NbNi4Al5 (P4/mmm), (110) surface, 8.1 Å film by r2SCAN meta-GGA → mean nearest-neighbor separation 2.459 Å, slab thickness between the outermost nuclei 6.219 Å, min. internuclear distance 2.372 Å